First-principles data

At the BEEF-vdW level, substitutional Pb on the Sb site in Y₈Sb₃PTe₄ in R3̄m (substitution level 1/6) (remark: doubtful: it includes the strain energy of another functional's geometry) shows an energy of substitution of 1.4 eV. According to TPSS, a neutral Al vacancy defect (site 2 of 2) in Al₂Mg₂CaN₄ in Cm (supercell size: 27 atoms, reference: pure elements) (remark: doubtful: it includes the strain energy of another functional's geometry) has a defect formation energy of 8.3 eV. At the r²SCAN+SOC level, the (110) face of Sn₃CdTe₄ in P4/mmm (slab thickness = 15.5 Å) (remark: doubtful: it includes the strain energy of another functional's geometry) shows a surface formation energy of 0.2 J/m². At the r²SCAN level, substitutional Ga on the B site (site 3 of 3) in Hf₂B₃ in Cmcm (substitution level 1/30) shows an energy of substitution of 1.9 eV.